{"formula": "single H₂O (molecular or dissociated into 2 OH) in a-InZnO (In:Zn = 1:3)", "case": "at a site beside a void where it rests at charge 0 as two hydroxyls, with O bonded to Zn at 2.00 Å, In at 2.14 Å, Zn at 2.15 Å, and O bonded to Zn at 1.94 Å, Zn at 2.02 Å, Zn at 2.10 Å", "xc": "DFT (r2SCAN)", "remark": "a learned potential made the glass; not checked against measurements, and a related check on crystals missed; one site in one model; includes a lasting rearrangement of the glass", "energy of two hydroxyls relative to the intact molecule [eV]": -0.41}